Calculated properties

amorphous InGaZnO4 (cooled at 270 K/ps), Zn atom (with a share of the trapped electrons; neighbours O at 1.84 and 1.98 Å; nearest metal Ga at 2.45 Å; 1.33 Å from the defect) at an O vacancy (charge 0; the missing O was bonded to 1 In, 1 Ga and 1 Zn; nearest metals Zn at 1.3 Å, Ga at 2.0 Å, In at 2.4 Å, Ga at 3.2 Å and Ga at 3.5 Å) / r²SCAN (remark: not checked against measurements; a learned potential made the glass; with the core hole its sign may differ) / initial-state Zn 1s binding-energy shift (relative to its element's mean in the defect-free film): 1.03 eV / initial-state Zn 1s binding-energy shift (relative to the same atom without the defect): 1.38 eV
SiO2 (space group #152), α-quartz structure, uniaxial tension along [0001], all other stress components relaxed / GGA-PBEsol / true tensile stress (at 1% tensile strain): 0.90 GPa / true tensile stress (at 2.5% tensile strain): 2.20 GPa / true tensile stress (at 5% tensile strain): 4.26 GPa / true tensile stress (at 7.5% tensile strain): 6.37 GPa / true tensile stress (at 8.8% tensile strain): 7.23 GPa / true tensile stress (at 10% tensile strain): 8.70 GPa